Simulation summary

DFT (PBE) predicts that CrB-type NiB (001) (7.4-Å-thick slab) (remark: doubtful: it includes the strain energy of another functional's geometry) has a surface energy of 2.52 J/m2. r2SCAN+D3(BJ)-ATM predicts that Al3Pt2 (10-10) [P-3m1, No. 164] (10.9-Å-thick slab) has a surface energy of 2.28 J/m2. DFT (PBEsol) gives scheelite-type AgO4I (001) (8.8-Å-thick slab) a surface energy of 0.21 J/m2. PW91 predicts that Ga3InAl2Sb6 (10-10) [P31m, No. 157] (19.7-Å-thick slab) (remark: doubtful: it includes the strain energy of another functional's geometry) has a surface energy of 0.43 J/m2. DFT (PBEsol) gives the (110) surface of zinc-blende BP [F-43m] (14.4 Å film) a surface energy of 2.21 J/m2. DFT-LDA predicts that zinc-blende AlP (110) (9.7-Å-thick slab) (remark: doubtful: it includes the strain energy of another functional's geometry) has a surface energy of 1.11 J/m2. DFT (PBE) predicts that the (101) surface of Cu2GeSe4 [I-42m] (14.3 Å film) (remark: doubtful: it includes the strain energy of another functional's geometry) has a surface energy of 0.31 J/m2. r2SCAN meta-GGA gives SnSi2CGe2 (11-20) [P3m1, No. 156] (5.7-Å-thick slab) (remark: doubtful: the cell's symmetry or starting geometry may have kept it from a lower structure) a surface energy of 1.24 J/m2.